First-principles data

crystal  space group  system  method  remark  result  measured
Al3Zn4CuLa2  P-4m2, #115  neutral copper antisite on the aluminum site (Cu(Al)) (5-fold site), 30 atoms per supercell, pure elements as reference  r2SCAN+SOC  doubtful: it includes the strain energy of another functional's geometry  E_form 0.66 eV  -
zhangpeishanite (BaFCl)  -  (1 0 0) face, 6.5 Å thick film  r²SCAN  -  E_vac − E_CBM 0.71 eV  -
tantalum arsenide (TaAs)  I41md, #109  beryllium-for-arsenic substitution (Be(As)), 1 in every 18 substituted  r²SCAN  -  cell length a 3.439 angstrom; c 11.64 angstrom; mean dopant–neighbour distance over the 6 closest atoms 2.567 angstrom; relative change in volume per atom -0.837 %  -
HfTiN2  R-3m  (11-20) surface, 9.3 Å film  BEEF-vdW  doubtful: it includes the strain energy of another functional's geometry  E_surf 2.70 J/m^2  -
alpha-NiMoO4  C2/m  Pt substituting for Mo (site 1 of 2), 1 in 4  PBE0-1/3  doubtful  calculated largest gap near E_F 1.837 eV; calculated occupied-unoccupied gap 1.837 eV  undoped NiMoO4 (C2/m): optical gap 2.81 eV (powder, UV-Vis diffuse reflectance)
HgSn2S3  I4/mmm, #139  -  PBEsol  -  volume 22.4 Å³ per atom  -
Ga2Au2HfLa  P-6m2, #187  -  MACE-MPA-0 (machine-learned potential)  without LO-TO splitting  highest phonon wavenumber at q = 0 (without LO–TO splitting) 198 1/cm  -
Pb4Ni3La4  R3, #146  strontium-for-lanthanum substitution (Sr(La)) (7-fold site), 1 in every 12 substituted  vdW-DF-cx  doubtful: it includes the strain energy of another functional's geometry  energy of substitution 0.12 eV  -
TiV2Mn  Immm  neutral Mn vacancy, 36-atom cell, from the pure elements  LDA  doubtful: it includes the strain energy of another functional's geometry  E_form 2.74 eV  -
ScNa2SbTe4  P2/m, #10  neutral tellurium antisite on the antimony site (Te(Sb)), 32 atoms per supercell, pure elements as reference  r2SCAN+SOC  doubtful: it includes the strain energy of another functional's geometry  E_form 1.38 eV  -
perovskite GaYO3  -  -  HSE06+BSE  -  refractive index at 589 nm including excitonic effects 2.120  -
W3IrO8  Immm, #71  -  SCAN  -  density of electronic states g(E) within roughly 0.4 eV on either side of the Fermi level 0.457 states/eV per atom  -